First-principles data

- adsorbed BH2F on Rh(111): detailed balance with unit sticking on rev-vdW-DF2 (remark: this method missed its lab check on binding energies; some starts fell apart, so it may be short-lived) log10 of the desorption rate constant in s⁻¹ at 200 °C 12.9, log10 of the desorption rate constant in s⁻¹ at 300 °C 12.8, log10 of the desorption rate constant in s⁻¹ at 400 °C 12.8